Calculated properties

According to r²SCAN, oxygen vacancy (V_O) close to the interface between amorphous Al2O3 and amorphous In3GaZn2O8 (2.2 Å into the a-Al2O3 from interface 1) (remark: one site in one model; one charge is only metastable; a nearby site is lower; a lower state of another sort isn't counted; a lower structure may be missing; the same calculation in HSE06 missed its lab check) has a transition level above valence band of amorphous In3GaZn2O8 (+2/+1) of 2.31 eV and a transition level above valence band of amorphous In3GaZn2O8 (+2/0) of 2.04 eV.
According to r²SCAN, an O vacancy near the interface of amorphous HfO2 on amorphous In3GaZn2O8 (0.5 Å into the amorphous In3GaZn2O8 from interface 2) (remark: one site in one model; one charge is only metastable; the defect moves or rebonds away from this site; a lower structure may be missing; the same calculation in HSE06 missed its lab check) has a transition level above valence band of amorphous In3GaZn2O8 (+2/0) of 2.27 eV.